{"formula": "LaAgTe", "sg": "P4/nmm", "case": "+1.5% uniaxial strain along [100]", "xc": "HISS", "min. optical phonon freq. at Γ (imag. as negative) [cm⁻¹]": 38.15}
{"formula": "Ca3BeN2O", "sg": "P4/mmm", "xc": "DFT-PBEsol", "volume [Å^3/atom]": 14.0}
{"formula": "anti-K2NiF4-type Ca4As2O", "case": "keeping the Ca4P2O lattice", "xc": "PBEsol+D3(BJ)", "theoretical band gap [eV]": 1.03}
{"formula": "2H-SiC", "sg": "P63mc", "case": "+0.5% uniaxial strain along [11-20]", "xc": "DFT-PBEsol", "min. optical phonon freq. at Γ (imag. as negative) [cm⁻¹]": 253.2, "isotropic average of the lattice thermal conductivity tensor at room temperature [W/mK]": 479.2, "phonon thermal conductivity perpendicular to the c-axis at room temperature [W/mK]": 504.2, "lattice contribution to the c-axis thermal conductivity at room temperature [W/mK]": 429.2, "orientation-averaged phonon thermal conductivity at room temperature for isotopically pure material [W/mK]": 540.9, "observed": "unstrained SiC (6H, P63mc): thermal conductivity 4.9 W/(cm K), or 490 W/(m K) (300 K), thermal conductivity 490 W/(m K) (in the basal plane, 298 K), thermal conductivity 273 W/(m K) (single crystal, along c, 300 K, semi-insulating)"}
{"formula": "Nb4Ni", "sg": "C2/m", "case": "on the lattice of Nb4Pd", "xc": "DFT-PBEsol", "remark": "without LO-TO splitting", "highest phonon wavenumber at q = 0 (without LO–TO splitting) [cm⁻¹]": 211}
{"formula": "Pb4S3Se", "sg": "Pmmm", "xc": "r2SCAN+SOC", "enthalpy of formation [eV per atom]": -0.56}
{"formula": "ZrSrAs2O8", "sg": "C2/m", "xc": "BLYP", "CBM effective mass [m_e]": 0.86}
{"formula": "AuNa4IBrCl", "sg": "P2/m", "xc": "DFT (LDA)", "formation energy referenced to the P2/m phases of Na4AuBr2Cl and Na4AuI2Cl [meV atom⁻¹]": -2.848}